{"formula": "Zr2NbC2", "sg": "No. 12", "xc": "DFT (r2SCAN)", "average Bader charge of Zr [e]": 1.71, "average Bader charge of Nb [e]": 0.76, "average Bader charge of C [e]": -2.09}
{"formula": "CaLaON", "sg": "No. 160", "xc": "hybrid DFT (HSE06)", "computed E_gap [eV]": 2.90}
{"formula": "LiScPdIn", "sg": "No. 216", "xc": "DFT (r2SCAN)", "mean atoms-in-molecules (AIM) basin volume for Li [Å3]": 3.5, "mean atoms-in-molecules (AIM) basin volume for Sc [Å3]": 12.4, "mean atoms-in-molecules (AIM) basin volume for Pd [Å3]": 27.4, "mean atoms-in-molecules (AIM) basin volume for In [Å3]": 26.4}
{"formula": "Ti3Au2Ga", "sg": "No. 123", "xc": "DFT (r2SCAN)", "shear modulus μ [GPa]": 64.8, "Young's modulus (Y) [GPa]": 169, "Poisson's ratio": 0.30, "volumetric mass density [g cm⁻³]": 10.2, "B [GPa]": 140, "universal anisotropy factor AU": 0.70}
{"formula": "Ba3YSb2O9", "sg": "P-3m1", "xc": "DFT (r2SCAN)", "computed E_gap [eV]": 0.00}
{"formula": "NH4VO(PO4)·H2O", "sg": "No. 4", "xc": "r²SCAN+U+rVV10 shifted to the HSE06 gap", "long-wavelength refractive index": 1.68, "electronic dielectric constant": 2.82, "index of refraction n for 589 nm light": 1.70, "long-wavelength birefringence": 0.151, "double refraction for 589 nm light": 0.162, "Abbe value": 44}
{"formula": "Sc2SbTe", "sg": "R3m", "xc": "r²SCAN+rVV10", "wavelength of the dip in R(λ) [nm]": 410, "minimum reflectance of the dip [%]": 36}
{"formula": "Sr2ZnBiAs", "sg": "No. 36", "xc": "r²SCAN+rVV10", "VB1–VB2 splitting [eV]": 0.49}
{"formula": "Rb2TeI4", "sg": "No. 139", "xc": "r²SCAN+rVV10", "Rb 4p orbital occupancy per atom": 6.0, "barycentre of the filled part of the Rb 4p band referenced to the valence band edge Ev [eV]": -10.56, "Te 5s orbital occupancy per atom": 2.0, "barycentre of the filled part of the Te 5s band referenced to the valence band edge Ev [eV]": -10.55, "Te 5p orbital occupancy per atom": 3.8, "barycentre of the filled part of the Te 5p band referenced to the valence band edge Ev [eV]": -2.35}
{"formula": "LaAg5", "sg": "No. 216", "xc": "DFT (r2SCAN)", "C11 [GPa]": 117, "C12 [GPa]": 70.4, "C44 [GPa]": 22.8}
{"formula": "MgIn15Sn4", "sg": "No. 123", "case": "Mössbauer signal from 119Sn nuclei", "xc": "DFT (r2SCAN)", "average Mössbauer isomer shift (IS) referenced to CaSnO3 or SnO2 [mm/s]": 2.82}
{"formula": "La2IrSn8", "sg": "No. 123", "case": "Mössbauer signal from 119Sn nuclei", "xc": "DFT (r2SCAN)", "average Mössbauer isomer shift (IS) referenced to CaSnO3 or SnO2 [mm/s]": 2.36}
{"formula": "Mn4O7F", "sg": "No. 1", "xc": "hybrid DFT (HSE06)", "magnitude of the largest Mn magnetic moment within atomic spheres [μB]": 3.26}
{"formula": "CePdGa6", "sg": "P4/mmm", "xc": "DFT (r2SCAN)", "maximum ρλ over the transport axes [×10⁻¹⁶ Ω m²]": 33.8, "spin polarization of the current [%]": -18}
{"formula": "Sc2RuIn3", "sg": "P63/mmc", "xc": "DFT (r2SCAN)", "DOS at the Fermi level [per eV per atom]": 0.55}
{"formula": "YTiP2", "sg": "No. 166", "xc": "DFT (r2SCAN)", "Y 4d orbital occupancy per atom": 2.2, "Ti 3d orbital occupancy per atom": 2.8, "band center ε_3d − EF of occupied Ti states [eV]": -2.78, "P 3p orbital occupancy per atom": 3.9, "band center ε_3p − EF of occupied P states [eV]": -3.41}
{"formula": "Ba2LaNbO6", "sg": "No. 14", "xc": "hybrid DFT (HSE06)", "computed smallest direct band-gap energy Eg,dir [eV]": 4.67, "bandgap calculated with spin–orbit coupling (SOC) [eV]": 4.58}
{"formula": "Ni7Si2Sb", "sg": "I4/mmm", "xc": "DFT (r2SCAN)", "hyperbolic spectral bandwidth Δ(ħω) [eV]": 0.00, "average interband ε₂ between 800 and 2500 nm": 39}
{"formula": "diamminedichloroplatinum(II)", "sg": "No. 2", "xc": "r²SCAN+rVV10", "C24 [GPa]": -1.0, "C25 [GPa]": -0.2, "C26 [GPa]": 3.2, "C34 [GPa]": 4.5, "C35 [GPa]": 1.2, "C36 [GPa]": 0.4}
{"formula": "NbCr2Ni9", "sg": "No. 123", "xc": "DFT (r2SCAN)", "optical absorption per unit volume of a small spherical particle in water between 400 and 700 nm [μm²/μm³]": 8.9, "optical absorption per unit volume of a small spherical particle in water between 700 and 1350 nm [μm²/μm³]": 3.3}
{"formula": "Cs7TaO6", "sg": "No. 72", "xc": "r²SCAN+rVV10", "average volume per atom [Å³/atom]": 27.2}
{"formula": "CaPd2Sn", "sg": "P63/mmc", "xc": "DFT (r2SCAN)", "mean atoms-in-molecules (AIM) basin volume for Ca [Å3]": 13.5, "mean atoms-in-molecules (AIM) basin volume for Pd [Å3]": 22.8, "mean atoms-in-molecules (AIM) basin volume for Sn [Å3]": 23.9}
{"formula": "ordered Mg0.25Hg0.5Cd0.25Se", "sg": "No. 121", "xc": "r²SCAN+rVV10", "average electron effective mass [mₑ]": 0.08}
{"formula": "LaHf2Co9", "sg": "No. 166", "xc": "DFT (r2SCAN)", "volumetric mass density [g cm⁻³]": 10.2}
{"formula": "LiPaMoO4", "sg": "C2/m", "xc": "r²SCAN+U shifted to the HSE06 gap", "computed energy difference ΔE (absorption onset minus band gap) [eV]": 0.26, "direct absorption onset at α = 10 μm⁻¹ [eV]": 2.30, "direct optical absorption coefficient α at λ = 589 nm [per μm]": 7.9, "ideal PCE at 0.5 μm absorber thickness (direct transitions only) [%]": 22.1}
{"formula": "VRh5Ga4", "sg": "No. 65", "xc": "DFT (r2SCAN)", "DOS at the Fermi level [per eV per atom]": 0.42}
{"formula": "NaCe5S8", "sg": "I-4", "xc": "hybrid DFT (HSE06)", "computed smallest direct band-gap energy Eg,dir [eV]": 2.82}
{"formula": "LaWBO6", "sg": "No. 4", "xc": "DFT (r2SCAN)", "average electron effective mass [mₑ]": 2.60}
{"formula": "Sn6PSe3S2", "sg": "C2/m", "xc": "r²SCAN+rVV10", "N(EF) with SOC [per eV per atom]": 0.28}
{"formula": "Ba2PdCuAl6", "sg": "No. 166", "xc": "DFT (r2SCAN)", "interband part of Im ε(ω) at a photon energy of 3 eV": 15, "interband part of Im ε(ω) at a photon energy of 5 eV": 4.2}
{"formula": "Cs4PbCl6", "sg": "No. 167", "xc": "r²SCAN+rVV10 shifted to the HSE06 gap", "real part of the refractive index at 589 nm with the electric field perpendicular to c": 1.75, "n (E ∥ c, λ = 589 nm)": 1.76}
{"formula": "RbZnRuCl6", "sg": "No. 149", "xc": "r²SCAN+rVV10", "magnetic moment at the Ru site [μB]": 0.72, "magnetic moment at the Cl site [μB]": 0.02}